[PET-OMat-S (machine-learned potential)] AgInLi4Sn2 in R-3m, #166, uniaxially strained by -1.5% along [11-20]: volume per atom = 18.6 A^3/atom
[r2SCAN+rVV10] ordered CdTe0.5Se0.5 in P4mm, #99: calculated band-gap energy = 0.00 eV
[r²SCAN] N3Ti2W in P-3m1, #164: electronic DOS in a window of about ±0.2 eV centered on the Fermi energy = 0.454 states/eV per atom
[PBE+D3(BJ)] ordered AgCl0.25I0.75 in P3m1, #156, shear strain of +3% between the [1-100] and [0001] directions: strain energy per atom = 0.401 meV per atom, shear stress τ = 0.137 GPa
[EAM (force field)] WMoAl10 in P312, -2% biaxial strain in the (0001) plane: volume per atom = 16.6 A^3/atom
[HSE06] FNiPSn in P4/mmm, #123: net magnetization = 0.30 Bohr magnetons per atom
[PBEsol] BiHf2KO6 in Amm2, #38, at a pressure of 10 GPa: directional harmonic mean hole mass ⟨1/m_h*⟩⁻¹ = 1.650 m_e
[rigid-ion Morse (force field)] BaCaO6Ti2 in P4/mmm, #123, +1.5% (001) biaxial strain: volume per atom = 12.3 A^3/atom
[GFN1-xTB (tight binding)] C6SnTi5 in C2/m, #12: frequency of the lowest Γ-point optical mode (negative values denote imaginary frequencies) = 170.9 cm^-1
[PET-OMat-S (machine-learned potential)] MnTe2 (manganese ditelluride) in Fd-3m, #227: frequency of the lowest Γ-point optical mode (negative values denote imaginary frequencies) = 45.97 cm^-1
[MACE-MPA-0 (machine-learned potential)] Mn2CoFeGe2 in P-6m2: stiffness matrix element C44 = 32.65 GPa, Poisson's ratio (Voigt–Reuss–Hill average) = 0.317, speed of sound (longitudinal, polycrystalline) = 5.038 km/s, polycrystalline transverse sound velocity = 2.609 km/s, elastic Debye temperature θ_D = 374.0 K
[PBE] ordered W3Ga0.5Al0.5 in Pm-3, #200: electronic DOS in a window of about ±0.2 eV centered on the Fermi energy = 0.388 states/eV per atom